{"formula": "In2Te3Ti", "sg": "#11", "xc": "r2SCAN+rVV10", "formation energy per atom [eV/atom]": -0.5}
{"formula": "NbMoCo6", "sg": "P4/mmm", "xc": "r²SCAN", "formation energy per atom [eV/atom]": 0.1}
{"formula": "ordered BeSiP1.5Sb0.5", "sg": "#5", "xc": "SCAN+rVV10", "formation energy per atom [eV/atom]": -0.3}
{"formula": "O3Sn2Te2Zn3", "sg": "#1", "xc": "r²SCAN", "formation energy per atom [eV/atom]": -0.9}
{"formula": "Mo2NbTe6", "sg": "#12", "xc": "SevenNet-l3i5 (machine-learned potential)", "remark": "doubtful: it includes the strain energy of another functional's geometry", "formation energy per atom [eV/atom]": -0.3}
{"formula": "Mo2S2Se4Ti", "sg": "#156", "xc": "LDA", "remark": "doubtful: it includes the strain energy of another functional's geometry", "formation energy per atom [eV/atom]": -0.9}
{"formula": "NiSi2TiV2", "sg": "#166", "xc": "PET-OMat-S (machine-learned potential)", "formation energy per atom [eV/atom]": -0.1}
{"formula": "ordered Ge0.5625Si0.4375", "sg": "#156", "xc": "SevenNet-l3i5 (machine-learned potential)", "formation energy per atom [eV/atom]": 0.0}
{"formula": "ordered Rb0.5K0.5NbO3", "sg": "#38", "xc": "HSE06", "formation energy per atom [eV/atom]": -2.6}
{"formula": "AgAuCu4Sn2", "sg": "#25", "xc": "GGA-PBEsol", "formation energy per atom [eV/atom]": 0.0}
{"formula": "AgInS2", "sg": "#40", "xc": "r²SCAN", "formation energy per atom [eV/atom]": -0.5}
{"formula": "C2GeNb", "sg": "#156", "xc": "WC", "remark": "doubtful: it includes the strain energy of another functional's geometry", "formation energy per atom [eV/atom]": 0.3}